Computed values

[r²SCAN ΔSCF on r²SCAN+rVV10 geometries] α-cristobalite SiO2(101) with 4.9 single silanols per nm², surface O atom (bonded to H and Si, and to V of the adsorbate; level with the adsorbate-free surface's top heavy atom) beside the adsorbed product of the step O-VO(OiPr)2* + H → O-VO(OiPr)(OCMe2)* + H2 (earlier: VO(OiPr)3 binds at O-H and loses OiPr as iPrOH), coverage 0.61 per nm² (remark: its lab check passed, but had no case like this; the product may have lower forms): O 1s BE (vs. E_vac of the adsorbate-free surface, one-point calibration to experiment) = 539.08 eV, XPS chemical shift of O 1s from the substrate component = 1.11 eV, O 1s initial-state shift vs. the substrate line = 0.89 eV, final-state term of ΔEB(O 1s) relative to the substrate peak = 0.22 eV